Simulation summary

GLLB-SC predicts that CdSnI₂Br₂ [#12] has an electron band mass of 0.74 m₀.

vdW-DF2 gives a two-dimensional structure of tungstenite (tungsten(IV) sulfide) [#194] (2L) an electron band mass of 0.35 m₀.

PBE predicts that K3RbPd6Te8 [C2] has an electron band mass of 0.47 m₀.

revPBE+D3(BJ) gives RbAlGeO₄ [#173] an electron band mass of 0.46 m₀.

PBE+D3 gives Cs2SnGeBr6 [P4/mmm] (remark: doubtful: the gap is so narrow that the bands may be inverted) an electron band mass of 0.11 m₀.

LDA gives a sheet of 1T-SnSe2 [P-3m1] (2 layers) an electron band mass of 0.29 m₀.

LDA gives BiSbSe₂Te [#160] (remark: doubtful: the gap is so narrow that the bands may be inverted) an electron band mass of 0.11 m₀.

PBEsol predicts that Na₂TaNbO₆ [#146] has an electron band mass of 0.71 m₀.

r²SCAN gives ScSbGe₂Se₅ [#156] (remark: doubtful) an electron band mass of 0.34 m₀.

RPBE+D3 predicts that CdAlGaTe₄ [#82] (remark: doubtful) has an electron band mass of 0.57 m₀.

PBE gives InGaAl₂O₆ [#8] an electron band mass of 0.28 m₀.

PBE+D3 predicts that diantimony tritelluride [#62] (remark: doubtful) has an electron band mass of 0.10 m₀.